Task: estimate the vdW-DF2 result for pyridine adsorbed on bare cubic TaN(100), distorted (molecularly adsorbed at 0.65 per nm²) (remark: the thin slab distorts; the surface is metastable, as it has a lower form).
Answer: shortest interfacial N-Ta bond, adsorbate N to substrate Ta 2.21 angstrom